We ran HSE on Be on a lattice site in diamond (C) (charge +1, spin 3/2, about Td symmetry, nucleus: C with 4 C at 1.51 to 1.55 Å, 2.53 Å from the atom with the most spin, mean of 12 alike) and found that its principal ¹³C hyperfine value (smallest in size) is 0.56 MHz, its principal ¹³C hyperfine value (middle in size) is -2.92 MHz, its principal ¹³C hyperfine value (largest in size) is -3.76 MHz and its core-polarization part of the isotropic ¹³C hyperfine coupling is -1.30 MHz.